First-principles data

Formula	System	Functional	Remark	lg(r_net / s⁻¹) per site, competing pathways excluded, T = 150 °C	lg(r_net / s⁻¹) per site, competing pathways excluded, T = 250 °C	lg(r_net / s⁻¹) per site, competing pathways excluded, T = 350 °C
a-HfO2 surface covered with fluorine at 6.7 atoms/nm²	reaction Ru(tmm)(CO)3 → Ru(tmm)(CO)2* + CO (Ru(tmm)(CO)3 = tricarbonyl(trimethylenemethane)ruthenium) at a full inhibitor layer of butanethiol (bound by BuSH + F* → C4H9S* + HF; 4.2 per nm²), less one molecule per cell,, A = 1.19 nm², P = 10 Pa	transition-state theory on rev-vdW-DF2//r2SCAN+rVV10	not checked against measurements; one patch of a glass that a learned potential made; the slab has a lower form; with estimated vibrations	-16.6	-13.6	-11.6